We ran PET-OMat-S (machine-learned potential) on Hf$_{4}$Y$_{2}$C$_{3}$N$_{3}$ (P2/m) ((1,1) superlattice) and found that its bulk modulus is 205 GPa.

We ran rVV10 on VHfTe$_{4}$ (P$\bar{3}$m1) ((2,2) superlattice) and found that its bulk modulus is 34 GPa.

When GaAlCd$_{4}$Mg$_{2}$ (Amm2) ((1,1) superlattice) is calculated with PET-OMAD-S (machine-learned potential), the bulk modulus is 53 GPa.

When PtPdMo (Cmmm) ((1,1) superlattice) is calculated with SevenNet-l3i5 (machine-learned potential), the bulk modulus is 218 GPa.

We ran MACE-MPA-0 (machine-learned potential) on ordered RhAl$_{0.5}$In$_{0.5}$ (R$\bar{3}$m) ((2,2) superlattice) and found that its bulk modulus is 164 GPa.

When PdNiCo$_{4}$Zr$_{4}$ (Pmmn) ((2,2) superlattice) is calculated with PET-OMat-S (machine-learned potential), the bulk modulus is 153 GPa.

When FeMn$_{5}$ (Cmmm) is calculated with MACE-MPA-0 (machine-learned potential), the bulk modulus is 152 GPa.

When MgSrPH (P$\bar{6}$m2) is calculated with PET-OMat-S (machine-learned potential), the bulk modulus is 49 GPa.